Relaxed structures from a DFT study of Ru on Si's site at the Frank partial of interstitial type in Si (Fd-3m)

They can include metastable forms and reference structures, such as a clean host or a free molecule. Learned potentials proposed many of the starting structures, and made any amorphous part.

The defect in the dipole's cell (RuSi623, charge +2), relaxed in r2SCAN:
624
Lattice="20.0514 -20.3168 -0.0005 20.2121 20.3168 -0.0013 0 0 15.3992" pbc="T T T"
Si 25.363 -12.393 0.016
Si 25.381 -10.048 0.046
Si 18.66 -9.751 0.022
Si 14.13 -9.139 0.017
Si 20.912 -9.002 0.034
Si 14.146 -6.752 0.047
Si 29.964 4.321 0.039
Si 23.346 5.91 0.05
Si 29.978 6.675 -0.002
Si 25.577 6.79 0.031
Si 18.806 9.012 0.031
Si 25.591 9.184 -0.001
Si 21.053 9.765 0.012
Si 14.328 10.034 0.049
Si 14.342 12.377 0.019
Si 27.668 -9.525 0.082
Si 27.665 -7.139 0.085
Si 20.944 -6.649 0.064
Si 29.931 -6.562 0.088
Si 23.228 -5.961 0.074
Si 16.384 -5.887 0.064
Si 29.956 -4.155 0.105
Si 23.287 -3.582 0.098
Si 16.399 -3.509 0.108
Si 25.589 -2.876 0.105
Si 11.805 -2.808 0.12
Si 18.681 -2.734 0.107
Si 21.029 0.377 0.147
Si 21.063 2.749 0.101
Si 27.96 2.873 0.1
Si 23.344 3.528 0.087
Si 16.463 3.597 0.122
Si 16.504 5.972 0.085
Si 9.778 6.551 0.121
Si 18.784 6.662 0.064
Si 12.045 7.129 0.104
Si 12.041 9.51 0.083
Si 25.687 -0.453 0.158
Si 18.742 -0.364 0.163
Si 28.011 0.334 0.223
Si 14.173 2.889 0.154
Si 9.757 4.155 0.171
Si 14.182 0.471 0.267
Si 11.915 -0.296 0.424
Si 8.278 -1.335 1.475
Si 31.525 1.611 1.458
Si 5.987 -1.135 1.608
Si 33.641 -1.08 1.624
Si 5.929 1.126 1.667
Si 33.756 1.185 1.708
Si 22.07 18.344 1.749
Si 19.728 -19.147 1.77
Si 6.384 -4.761 1.846
Si 8.501 -3.628 1.845
Si 35.767 -1.945 1.76
Si 3.817 1.957 1.755
Si 37.792 1.987 1.769
Si 22.129 16.003 1.843
Si 19.92 19.159 1.779
Si 24.111 -16.062 1.88
Si 17.563 -15.989 1.867
Si 19.759 -15.199 1.874
Si 26.442 -13.254 1.941
Si 13.115 -13.141 1.895
Si 19.759 -12.867 1.91
Si 15.292 -12.191 1.909
Si 21.995 -12.141 1.923
Si 15.293 -9.841 1.937
Si 10.814 -9.544 1.911
Si 10.861 -7.17 1.899
Si 33.34 -4.753 1.909
Si 35.627 -4.251 1.877
Si 31.224 3.837 1.934
Si 6.358 4.736 1.901
Si 33.354 4.863 1.873
Si 28.827 7.272 1.931
Si 22.205 9.027 1.939
Si 28.886 9.64 1.914
Si 24.431 9.889 1.922
Si 17.711 12.14 1.922
Si 24.435 12.247 1.889
Si 19.944 12.873 1.9
Si 13.255 13.237 1.94
Si 26.616 13.23 1.872
Si 19.938 15.204 1.865
Si 28.743 -10.448 2.012
Si 22.02 -9.804 1.956
Si 24.297 -9.18 1.972
Si 17.522 -8.998 1.95
Si 31.002 -7.502 2.005
Si 24.324 -6.815 1.997
Si 17.539 -6.639 1.983
Si 26.606 -6.199 2.013
Si 12.987 -6.017 1.976
Si 19.804 -5.87 1.992
Si 26.657 -3.79 2.03
Si 12.976 -3.585 2.035
Si 19.843 -3.507 2.024
Si 22.139 -2.781 2.025
Si 15.241 -2.732 2.04
Si 17.613 2.795 2.047
Si 24.506 2.752 2.016
Si 19.903 3.525 2.023
Si 26.756 3.625 2.01
Si 19.93 5.888 1.99
Si 26.731 6.065 1.965
Si 13.113 6.196 2.033
Si 22.192 6.665 1.972
Si 15.395 6.813 2.008
Si 8.697 7.488 2.03
Si 15.417 9.175 1.976
Si 17.692 9.805 1.955
Si 10.959 10.432 2.007
Si 28.938 -3.142 2.065
Si 22.204 -0.406 2.058
Si 17.593 0.42 2.096
Si 24.5 0.352 2.071
Si 10.792 3.149 2.13
Si 13.074 3.79 2.07
Si 15.319 -0.339 2.161
Si 28.892 -0.688 2.275
Si 10.868 0.713 2.426
Si 30.897 0.164 3.204
Si 8.807 -0.065 3.339
Si 5.012 -1.928 3.558
Si 32.506 -1.555 3.587
Si 7.127 1.596 3.589
Si 34.698 1.976 3.648
Si 20.726 -18.342 3.713
Si 2.853 -1.159 3.669
Si 36.795 -1.141 3.682
Si 2.816 1.153 3.683
Si 36.828 1.173 3.704
Si 18.887 18.347 3.694
Si 20.825 -16 3.796
Si 23.044 -15.264 3.809
Si 16.479 -15.209 3.798
Si 23.078 -12.95 3.846
Si 16.443 -12.887 3.831
Si 18.656 -12.088 3.84
Si 11.964 -10.205 3.834
Si 9.711 -6.523 3.814
Si 5.181 -4.216 3.765
Si 9.727 -4.135 3.795
Si 32.246 -3.855 3.805
Si 7.439 3.879 3.823
Si 34.522 4.266 3.793
Si 29.985 6.616 3.839
Si 32.133 7.751 3.821
Si 27.738 10.277 3.84
Si 21.057 12.104 3.828
Si 27.785 12.637 3.81
Si 23.267 12.917 3.812
Si 16.615 12.95 3.839
Si 23.226 15.239 3.774
Si 16.645 15.266 3.804
Si 18.858 16.005 3.782
Si 25.359 -12.396 3.866
Si 25.377 -10.052 3.895
Si 18.661 -9.747 3.872
Si 27.663 -9.528 3.932
Si 14.128 -9.147 3.865
Si 20.91 -9.003 3.884
Si 27.66 -7.146 3.936
Si 14.146 -6.757 3.897
Si 20.937 -6.653 3.914
Si 29.924 -6.566 3.941
Si 23.218 -5.968 3.924
Si 16.384 -5.89 3.912
Si 21.061 2.748 3.949
Si 27.919 2.85 3.945
Si 23.339 3.528 3.936
Si 29.959 4.238 3.853
Si 23.342 5.911 3.901
Si 16.506 5.97 3.935
Si 18.786 6.66 3.914
Si 25.571 6.794 3.887
Si 18.808 9.011 3.881
Si 25.587 9.189 3.854
Si 12.041 9.511 3.93
Si 21.056 9.763 3.863
Si 14.326 10.04 3.898
Si 14.339 12.384 3.864
Si 29.939 -4.167 3.967
Si 23.268 -3.592 3.951
Si 16.4 -3.511 3.956
Si 25.558 -2.887 3.963
Si 11.805 -2.807 3.971
Si 18.683 -2.735 3.953
Si 25.573 -0.465 4.047
Si 18.747 -0.365 4.005
Si 21.035 0.376 3.981
Si 14.174 2.889 4.003
Si 16.464 3.595 3.971
Si 9.755 4.154 4.021
Si 9.777 6.551 3.97
Si 12.044 7.129 3.953
Si 14.183 0.47 4.114
Si 27.838 0.319 4.156
Si 11.916 -0.296 4.273
Si 8.277 -1.335 5.328
Si 31.371 1.395 5.271
Si 5.987 -1.134 5.461
Si 33.71 -1.093 5.522
Si 5.922 1.126 5.522
Si 33.65 1.168 5.503
Si 19.723 -19.149 5.646
Si 35.814 -1.946 5.616
Si 3.806 1.954 5.616
Si 22.047 18.346 5.6
Si 19.891 19.156 5.624
Si 24.108 -16.065 5.732
Si 17.558 -15.987 5.719
Si 19.754 -15.2 5.726
Si 13.088 -13.18 5.742
Si 10.863 -7.178 5.747
Si 6.384 -4.761 5.704
Si 33.326 -4.73 5.733
Si 35.62 -4.248 5.721
Si 8.501 -3.628 5.698
Si 37.792 1.987 5.65
Si 31.199 3.68 5.726
Si 33.311 4.812 5.721
Si 24.435 12.248 5.743
Si 19.941 12.877 5.747
Si 26.617 13.229 5.735
Si 19.936 15.209 5.71
Si 22.127 16.005 5.692
Si 26.439 -13.257 5.79
Si 19.756 -12.868 5.762
Si 15.273 -12.215 5.757
Si 21.991 -12.144 5.774
Si 15.283 -9.859 5.787
Si 22.015 -9.809 5.806
Si 10.816 -9.555 5.758
Si 24.291 -9.188 5.822
Si 17.512 -9.01 5.8
Si 24.314 -6.825 5.847
Si 17.53 -6.649 5.834
Si 12.987 -6.022 5.826
Si 19.794 -5.879 5.842
Si 6.355 4.735 5.751
Si 19.93 5.887 5.841
Si 26.73 6.056 5.815
Si 22.191 6.665 5.825
Si 28.838 7.244 5.771
Si 22.205 9.027 5.792
Si 15.417 9.175 5.821
Si 28.891 9.618 5.762
Si 17.691 9.809 5.802
Si 24.43 9.89 5.778
Si 17.709 12.146 5.764
Si 13.25 13.255 5.779
Si 28.742 -10.453 5.86
Si 31.002 -7.511 5.851
Si 26.594 -6.214 5.862
Si 26.631 -3.807 5.882
Si 12.977 -3.588 5.884
Si 19.829 -3.516 5.875
Si 28.909 -3.167 5.921
Si 22.119 -2.79 5.878
Si 15.242 -2.733 5.889
Si 22.151 -0.413 5.92
Si 24.42 0.35 5.945
Si 17.594 0.419 5.941
Si 24.487 2.748 5.87
Si 17.612 2.794 5.897
Si 19.902 3.523 5.873
Si 26.742 3.615 5.862
Si 13.076 3.791 5.919
Si 13.114 6.196 5.881
Si 15.396 6.813 5.856
Si 8.694 7.485 5.879
Si 10.958 10.427 5.855
Si 15.32 -0.34 6.008
Si 10.794 3.149 5.979
Si 28.832 -0.723 6.155
Si 10.875 0.714 6.275
Si 30.836 0.1 7.137
Si 8.815 -0.064 7.185
Si 5.002 -1.922 7.407
Si 32.489 -1.579 7.431
Si 7.138 1.597 7.433
Si 2.84 -1.158 7.516
Si 2.803 1.154 7.548
Si 34.576 1.949 7.479
Si 20.71 -18.344 7.584
Si 20.817 -16.002 7.649
Si 16.462 -15.223 7.647
Si 5.174 -4.209 7.616
Si 9.73 -4.142 7.645
Si 36.789 -1.139 7.552
Si 36.739 1.175 7.551
Si 34.501 4.245 7.639
Si 23.221 15.242 7.624
Si 16.645 15.264 7.642
Si 18.856 16.007 7.629
Si 18.883 18.35 7.562
Si 23.038 -15.267 7.66
Si 23.074 -12.954 7.697
Si 16.429 -12.9 7.68
Si 25.355 -12.402 7.716
Si 18.643 -12.097 7.689
Si 11.961 -10.216 7.683
Si 25.372 -10.059 7.745
Si 18.652 -9.756 7.722
Si 14.124 -9.154 7.715
Si 20.901 -9.013 7.734
Si 14.144 -6.763 7.747
Si 9.714 -6.532 7.664
Si 32.241 -3.875 7.656
Si 7.441 3.88 7.671
Si 29.969 4.175 7.674
Si 29.998 6.569 7.675
Si 25.577 6.79 7.74
Si 32.127 7.738 7.668
Si 18.806 9.011 7.728
Si 25.591 9.183 7.706
Si 21.053 9.765 7.712
Si 14.327 10.041 7.741
Si 27.754 10.247 7.697
Si 21.053 12.107 7.676
Si 14.34 12.385 7.698
Si 27.793 12.616 7.665
Si 16.616 12.949 7.686
Si 23.263 12.92 7.662
Si 27.659 -9.538 7.78
Si 27.653 -7.159 7.784
Si 20.927 -6.662 7.764
Si 29.92 -6.587 7.785
Si 23.206 -5.981 7.775
Si 16.38 -5.894 7.763
Si 29.931 -4.196 7.809
Si 23.249 -3.606 7.802
Si 16.395 -3.515 7.807
Si 25.535 -2.908 7.815
Si 11.807 -2.811 7.82
Si 18.676 -2.738 7.806
Si 21.004 0.376 7.842
Si 21.054 2.748 7.802
Si 27.904 2.827 7.796
Si 23.332 3.53 7.791
Si 16.464 3.595 7.821
Si 23.344 5.911 7.754
Si 16.505 5.97 7.783
Si 9.779 6.551 7.819
Si 18.784 6.66 7.763
Si 12.045 7.128 7.801
Si 12.043 9.509 7.777
Si 25.516 -0.485 7.894
Si 18.727 -0.367 7.86
Si 14.174 2.889 7.853
Si 9.757 4.156 7.87
Si 27.77 0.289 8.004
Si 14.187 0.47 7.964
Si 11.92 -0.297 8.122
Si 8.28 -1.335 9.171
Si 31.249 1.347 9.199
Si 5.991 -1.133 9.305
Si 33.66 -1.078 9.377
Si 5.941 1.127 9.366
Si 33.549 1.18 9.387
Si 19.663 -19.145 9.503
Si 6.383 -4.758 9.547
Si 8.502 -3.627 9.544
Si 35.774 -1.952 9.478
Si 3.83 1.957 9.456
Si 37.705 1.976 9.51
Si 22.122 16.007 9.543
Si 22.05 18.348 9.455
Si 19.894 19.162 9.479
Si 24.112 -16.062 9.58
Si 17.536 -15.997 9.572
Si 19.738 -15.209 9.577
Si 26.442 -13.256 9.64
Si 13.08 -13.189 9.593
Si 19.744 -12.877 9.611
Si 15.265 -12.222 9.608
Si 21.981 -12.154 9.624
Si 15.279 -9.864 9.637
Si 10.817 -9.57 9.61
Si 10.863 -7.188 9.598
Si 33.343 -4.761 9.562
Si 35.626 -4.259 9.565
Si 31.193 3.653 9.581
Si 6.359 4.736 9.6
Si 33.303 4.802 9.571
Si 28.877 7.173 9.64
Si 22.203 9.027 9.64
Si 28.909 9.57 9.621
Si 24.429 9.89 9.624
Si 17.709 12.141 9.611
Si 24.434 12.248 9.589
Si 19.939 12.878 9.597
Si 13.254 13.23 9.623
Si 26.613 13.234 9.573
Si 19.931 15.21 9.558
Si 28.743 -10.454 9.71
Si 22.005 -9.82 9.656
Si 24.28 -9.202 9.672
Si 17.508 -9.013 9.651
Si 31.004 -7.519 9.698
Si 24.298 -6.844 9.697
Si 17.528 -6.652 9.685
Si 26.576 -6.245 9.711
Si 12.987 -6.027 9.676
Si 19.791 -5.882 9.694
Si 26.599 -3.852 9.731
Si 12.976 -3.591 9.735
Si 19.826 -3.519 9.728
Si 22.115 -2.793 9.732
Si 15.24 -2.735 9.741
Si 24.487 2.746 9.72
Si 17.611 2.794 9.749
Si 19.901 3.524 9.727
Si 26.747 3.61 9.714
Si 19.928 5.888 9.691
Si 26.737 6.045 9.667
Si 13.113 6.197 9.73
Si 22.19 6.665 9.675
Si 15.395 6.814 9.705
Si 8.696 7.485 9.729
Si 15.416 9.177 9.668
Si 17.69 9.806 9.65
Si 10.96 10.422 9.703
Si 28.872 -3.241 9.756
Si 22.133 -0.416 9.772
Si 24.395 0.348 9.793
Si 17.59 0.419 9.8
Si 10.794 3.15 9.829
Si 13.076 3.791 9.769
Si 28.75 -0.83 9.923
Si 15.318 -0.341 9.863
Si 10.876 0.713 10.123
Si 8.817 -0.068 11.034
Si 30.701 -0.085 10.971
Si 5.014 -1.925 11.253
Si 32.563 -1.679 11.321
Si 7.143 1.597 11.285
Si 20.735 -18.342 11.4
Si 2.856 -1.158 11.362
Si 36.774 -1.132 11.394
Si 2.823 1.154 11.376
Si 36.644 1.181 11.431
Si 34.444 1.954 11.387
Si 18.879 18.352 11.41
Si 20.824 -16 11.492
Si 23.043 -15.263 11.507
Si 16.446 -15.229 11.503
Si 23.077 -12.95 11.544
Si 16.421 -12.903 11.532
Si 18.638 -12.1 11.54
Si 11.963 -10.227 11.536
Si 9.712 -6.527 11.508
Si 5.176 -4.212 11.462
Si 9.729 -4.138 11.491
Si 32.28 -3.957 11.51
Si 7.443 3.88 11.521
Si 34.472 4.253 11.506
Si 32.132 7.72 11.53
Si 27.745 10.262 11.522
Si 21.054 12.105 11.524
Si 27.789 12.626 11.498
Si 16.617 12.938 11.534
Si 23.264 12.919 11.51
Si 23.222 15.241 11.471
Si 16.646 15.252 11.488
Si 18.853 16.007 11.48
Si 25.359 -12.398 11.566
Si 25.376 -10.055 11.595
Si 18.651 -9.757 11.573
Si 27.664 -9.535 11.632
Si 14.125 -9.158 11.566
Si 20.902 -9.012 11.585
Si 27.661 -7.153 11.635
Si 14.144 -6.766 11.598
Si 20.93 -6.661 11.616
Si 29.931 -6.587 11.633
Si 23.21 -5.978 11.625
Si 16.38 -5.894 11.614
Si 27.917 2.799 11.632
Si 23.339 3.529 11.643
Si 30.032 4.047 11.593
Si 23.344 5.911 11.602
Si 16.504 5.972 11.634
Si 30.034 6.49 11.567
Si 18.784 6.661 11.614
Si 25.577 6.789 11.584
Si 18.805 9.012 11.579
Si 25.59 9.184 11.551
Si 12.042 9.509 11.629
Si 21.053 9.764 11.561
Si 14.327 10.035 11.592
Si 14.341 12.378 11.552
Si 29.951 -4.194 11.657
Si 23.256 -3.603 11.654
Si 16.396 -3.515 11.659
Si 25.545 -2.906 11.663
Si 11.806 -2.808 11.669
Si 18.678 -2.737 11.659
Si 25.529 -0.487 11.71
Si 18.734 -0.366 11.718
Si 21.017 0.376 11.705
Si 21.059 2.748 11.655
Si 14.173 2.89 11.704
Si 16.463 3.597 11.672
Si 9.759 4.156 11.719
Si 9.779 6.552 11.669
Si 12.046 7.128 11.652
Si 27.781 0.287 11.818
Si 14.184 0.471 11.816
Si 11.918 -0.296 11.973
Si 8.283 -1.336 13.023
Si 5.994 -1.134 13.155
Ru 31.438 -0.448 13.209
Si 5.937 1.127 13.214
Si 19.719 -19.148 13.314
Si 33.78 -1.153 13.276
Si 33.44 1.111 13.29
Si 3.824 1.957 13.301
Si 37.782 1.985 13.3
Si 22.061 18.345 13.295
Si 19.907 19.158 13.321
Si 24.113 -16.061 13.428
Si 17.556 -15.99 13.413
Si 19.753 -15.198 13.421
Si 10.862 -7.177 13.443
Si 6.384 -4.762 13.395
Si 33.343 -4.781 13.446
Si 35.636 -4.299 13.426
Si 8.502 -3.629 13.393
Si 35.892 -2.008 13.352
Si 28.849 7.233 13.447
Si 28.895 9.612 13.442
Si 24.435 12.247 13.437
Si 19.941 12.874 13.446
Si 26.615 13.23 13.42
Si 19.933 15.206 13.407
Si 22.125 16.004 13.391
Si 26.442 -13.255 13.49
Si 13.088 -13.169 13.463
Si 19.757 -12.866 13.458
Si 15.273 -12.213 13.465
Si 21.994 -12.139 13.472
Si 15.284 -9.856 13.49
Si 22.021 -9.802 13.506
Si 10.816 -9.554 13.452
Si 24.302 -9.177 13.521
Si 17.513 -9.008 13.502
Si 24.33 -6.809 13.545
Si 17.533 -6.647 13.535
Si 12.987 -6.021 13.524
Si 19.797 -5.876 13.544
Si 6.36 4.736 13.45
Si 33.315 4.826 13.457
Si 19.929 5.889 13.541
Si 26.74 6.051 13.509
Si 22.191 6.665 13.523
Si 22.204 9.028 13.489
Si 15.416 9.178 13.522
Si 17.69 9.807 13.502
Si 24.43 9.89 13.472
Si 17.708 12.143 13.466
Si 13.259 13.212 13.486
Si 28.743 -10.452 13.561
Si 31.002 -7.513 13.555
Si 26.619 -6.194 13.559
Si 26.681 -3.776 13.574
Si 12.976 -3.587 13.583
Si 19.834 -3.513 13.578
Si 28.987 -3.115 13.585
Si 22.127 -2.786 13.583
Si 15.24 -2.733 13.59
Si 22.179 -0.41 13.628
Si 24.51 2.748 13.568
Si 17.611 2.796 13.598
Si 19.901 3.525 13.576
Si 26.772 3.609 13.557
Si 31.231 3.65 13.586
Si 13.075 3.791 13.62
Si 13.113 6.197 13.582
Si 15.395 6.815 13.556
Si 8.698 7.485 13.579
Si 10.961 10.424 13.557
Si 29.081 -0.602 13.658
Si 15.318 -0.34 13.714
Si 24.464 0.348 13.651
Si 17.59 0.421 13.651
Si 10.793 3.15 13.679
Si 10.872 0.714 13.974
Si 31.295 1.442 14.471
Si 8.812 -0.066 14.886
Si 5.013 -1.926 15.101
Si 32.399 -1.621 15.137
Si 7.135 1.596 15.136
Si 34.644 1.903 15.143
Si 20.733 -18.339 15.246
Si 2.854 -1.158 15.21
Si 2.821 1.155 15.224
Si 36.809 1.165 15.216
Si 20.826 -15.997 15.34
Si 16.471 -15.23 15.348
Si 5.177 -4.213 15.311
Si 9.728 -4.139 15.342
Si 36.834 -1.143 15.273
Si 34.518 4.21 15.341
Si 27.789 12.626 15.349
Si 23.223 15.239 15.321
Si 18.863 15.995 15.334
Si 18.922 18.335 15.257
Si 23.046 -15.261 15.356
Si 16.436 -12.902 15.38
Si 23.08 -12.947 15.394
Si 18.651 -12.095 15.388
Si 11.964 -10.187 15.386
Si 9.712 -6.528 15.359
Si 32.288 -3.916 15.369
Si 7.441 3.879 15.372
Si 32.134 7.776 15.383
Si 27.747 10.261 15.372
Si 21.055 12.106 15.375
Si 16.62 12.937 15.394
Si 23.265 12.918 15.359
Si 16.65 15.25 15.365
